| crystal | symmetry | method | remark | K/G | longitudinal speed of sound [km s⁻¹] | shear wave velocity [km s⁻¹] | average sound velocity [km s⁻¹] | Debye temperature [K] | minimum lattice thermal conductivity [W/(m·K)] |
|---|---|---|---|---|---|---|---|---|---|
| Mn4(P4O13)(PO4)(P2O7) | P-1 | r²SCAN+U | - | 1.79 | 6.37 | 3.61 | 4.01 | 516 | 1.4 |
| Mn$_3$C$_2$ | R$\bar{3}$c, #167 | r²SCAN | metallic, and in good metals electrons carry most of the heat | 2.22 | 7.66 | 4.06 | 4.54 | 637 | 2.0 |
| Sn6SiO8 | F-43m | r²SCAN | - | 1.94 | 3.71 | 2.05 | 2.29 | 257 | 0.62 |
| Hf3Mn2Pt | P4/mmm | r²SCAN | metallic, and in good metals electrons carry most of the heat | 2.20 | 4.55 | 2.42 | 2.71 | 317 | 0.81 |
| SrGaP | Pnma, #62 | r²SCAN | metallic, and in good metals electrons carry most of the heat | 1.51 | 4.72 | 2.80 | 3.10 | 319 | 0.69 |
| Er2Au2In | P4/mbm | r²SCAN | metallic, and in good metals electrons carry most of the heat | 2.47 | 3.43 | 1.76 | 1.97 | 207 | 0.48 |
| La$_9$CSb$_5$O$_4$ | P4/n, #85 | r²SCAN+rVV10 | metallic, and in good metals electrons carry most of the heat | 2.10 | 4.23 | 2.28 | 2.55 | 252 | 0.54 |
| YRhPdGe2 | P4/nmm | r²SCAN | metallic, and in good metals electrons carry most of the heat | 3.34 | 4.86 | 2.25 | 2.53 | 288 | 0.76 |